amorphous Al2O3 surface with an OH density of 7.2 nm⁻², reaction O-H* + Mo(NtBu)2(NMe2)2 → O-Mo(NtBu)2(NMe2)* + HNMe2 (Mo(NtBu)2(NMe2)2 = bis(tert-butylimido)bis(dimethylamido)molybdenum) at a full inhibitor layer of bis(dimethylamino)dimethylsilane (bound by SiMe2(NMe2)2 + H* → SiC4H12N* + C2H7N; 1.8 per nm²), slab cell with a surface area of 1.11 nm² by optB88-vdW//r²SCAN+rVV10 (remark: not checked against measurements; an unconfirmed saddle; one patch of a glass that a learned potential made; the slab has a lower form) -> transition-state energy (relative to the separated reactants) 0.28 eV, shift of the transition-state energy by the inhibitor (inhibited less uninhibited surface, each at its best site) 1.56 eV
α-cristobalite SiO2(101) surface with 4.9 single silanols/nm², etch step (*O)3Si(NH2) + HCl(g) → (*O)2SiCl(NH2) + *OH (HCl breaking the Si-O back bond), 1.63 nm² slab model by HSE06-D3(BJ)//r²SCAN+rVV10 (remark: not checked against measurements) -> adsorption energy before reaction (negative if bound) -0.40 eV, reaction energy (from the separated reactants to the product) 1.00 eV, reaction energy (from the separated reactants to the product, at the best site found) 0.07 eV
InGaZnO4 in the amorphous state, O atom (of a hydroxyl; neighbours Zn at 1.95 Å (which has 4 O), In at 2.11 Å (6 O), In at 2.41 Å (6 O); H at 0.979 Å; 0.98 Å from the defect) at interstitial H (charge +1; as a hydroxyl; nearest metals Zn at 2.3 Å, Zn at 2.5 Å, In at 2.5 Å, In at 2.6 Å and In at 2.8 Å) by LAK on r²SCAN geometries (remark: such values missed their lab check; a learned potential made the glass) -> quadrupole coupling C_Q of ¹⁷O -5.24 MHz, field-gradient asymmetry η 0.35
bixbyite indium sesquioxide, nickel on the indium site, charge 0, spin 1/2, on the In site with 6 O at a mean 2.18 Å, about Ci symmetry, nucleus: In with 6 O at 2.13 to 2.24 Å, 3.27 Å from the atom with the most spin, mean of 2 alike by PBEsol on HSE06 geometries (remark: the isotropic part lacks core polarization) -> isotropic ¹¹⁵In hyperfine coupling a -16.0 MHz, axial ¹¹⁵In hyperfine coupling b (A∥ = a + 2b) 0.29 MHz
Cu self-diffusion along the coincidence interface of Cu(111) with Ti(0001), surface cell ratio 4:3, misorientation 30°, Ti strain ε1 = -0.6%, ε2 = -0.6% by DFT (r2SCAN) (remark: this method missed its lab check; an idealized interface; metastable, as the host can rebuild around the defect) -> migration barrier of the Cu vacancy (along [-101]) 0.23 eV, migration barrier of the Cu vacancy (along [1-21]) 0.23 eV
F-doped silicon oxide (SiOF) with 7 at.% F (amorphous Si36F8O68 model), one HF molecule by transition-state theory on rev-vdW-DF2 on r²SCAN+rVV10 geometries (remark: not checked against measurements; the glass is a bond-switching model; may hold only below about 10^4 Pa; uncertain by an order of magnitude or more; a real film may be far more permeable; in some cells the gas only turns or shifts at the saddle) -> log10 of the permeability in mol/(m s Pa) (dilute gas, 25 °C, median over 5 cells) -15.6
β-silicon nitride, iridium on the silicon site, net spin moment: 1 μB for charge -2, 0 μB for charge -3, metastable defect configuration for charge -2 by DD-r²SCAN (remark: the spin is unsure; a lower electronic state was found; one vibration describes it poorly; such barriers missed their lab check, and real ones can be far lower) -> classical capture barrier from the configuration-coordinate curves (electron capture at charge -2) 0.80 eV, Marcus capture barrier (electron capture at charge -2) 0.10 eV
polar dissociation of an isolated Os(OH)4 molecule to Os(OH)3⁺ and OH⁻ by electron impact by r²SCAN-D4//ωB97X-D3(BJ) (remark: not checked against measurements; a ground state's spin is unsure) -> thermochemical threshold energy at 0 K 9.32 eV
gaseous SnI, name: tin monoiodide by B2GP-PLYP-D3(BJ)//ωB97X-D3(BJ) (remark: not checked against measurements; probably a little low, as the bonds to iodine come out too short) -> vertical electron affinity 1.26 eV, anion vertical detachment energy 1.46 eV
dissociative electron ionisation of an isolated WCl2(OH) molecule into WCl2⁺, neutral OH and 2 outgoing electrons by r²SCAN-D4//ωB97X-D3(BJ) (remark: not checked against measurements) -> thermochemical threshold energy at 0 K 12.76 eV
cyclo[C(CH2CH3)(O)CHCHCHCH]* → EtCp* + O* on Rh(111) by harmonic transition-state theory on optB88-vdW//rev-vdW-DF2 (remark: the same calculation in rev-vdW-DF2 missed its lab check on barriers) -> log10 of the forward rate constant in s⁻¹ (200 °C) 9.0, log10 of the forward rate constant in s⁻¹ (300 °C) 9.7, log10 of the forward rate constant in s⁻¹ (400 °C) 10.2, log10 of the backward rate constant in s⁻¹ (300 °C, per site at unit coverages) 0.4
diamond cubic Si in Fd-3m, B on Si's site next to interstitial Cr, charge +1, spin 2, about Cs symmetry, nucleus: Si with 4 Si at 2.35 to 2.45 Å and 1 Cr at 2.50 Å, 2.5 Å from the atom with the most spin by hybrid DFT (HSE06) (remark: the isotropic part lacks core polarization) -> isotropic ²⁹Si hyperfine coupling a 7.00 MHz, axial ²⁹Si hyperfine coupling b (A∥ = a + 2b) 0.90 MHz
HfO2 (amorphous) contacted on both sides by TaN(001), Ta atom (bonded to 1 O at 2.15 Å and 5 N at 2.17 to 2.26 Å; in the electrode's outer plane) in a stack by PBEsol ΔSCF on r²SCAN geometries (remark: atoms' shifts narrowly missed their lab check; one small model of the interface) -> difference of the Ta 4f binding energy from that of gaseous TaF5 (the solid's counted from the Fermi level, and the gas's from the vacuum level) -11.29 eV, core-level Ta 4f binding-energy shift (relative to the mean line inside the electrode) 0.05 eV, initial-state part of the Ta 4f shift (relative to the mean line inside the electrode) 0.04 eV, final-state (screening) part of the Ta 4f shift (relative to the mean line inside the electrode) 0.01 eV
aqueous cleavage of the B-O bond of B(OH)2-OPO(OH)2 (a cluster model of borophosphosilicate glass) by HF2⁻, 3 additional explicit water molecules, 1 M etchant, associative mechanism by PBE0-D3(BJ)/SMD//B3LYP-D4 (remark: this method missed its lab check; the change with temperature is unreliable) -> log10 of the Eyring rate per bond in s⁻¹ (80 °C, 1 mol/L of etchant) 6.9
amorphous 4:1:1 indium-gallium-zinc oxide, O atom (neighbours Ga at 1.90 Å (which has 5 O), In at 2.12 Å (5 O), In at 2.17 Å (5 O), In at 2.35 Å (5 O); 3.16 Å from the defect) at an O vacancy (charge +2; the missing O was bonded to 2 In and 2 Zn; nearest metals In at 2.0 Å, Zn at 2.4 Å, In at 2.7 Å, Zn at 2.8 Å and In at 3.4 Å) by LAK ΔSCF on r²SCAN geometries (remark: not checked against measurements; a learned potential made the glass; includes a lasting rearrangement of the glass; without the cell's charged background, about 0.2 eV higher per unit of positive charge) -> core-level O 1s binding-energy shift (relative to its element's mean in the defect-free film) 0.65 eV
clean W(110) surface, reaction triazole → C2H2N3* + H* (by N-H scission; triazole = 1,2,4-triazole), slab cell with a surface area of 1.13 nm² by rev-vdW-DF2//r²SCAN+rVV10 (remark: r2SCAN+rVV10 missed its lab check on barriers) -> activation barrier (from the adsorbed state) 1.17 eV, transition-state energy (relative to the separated reactants) -1.01 eV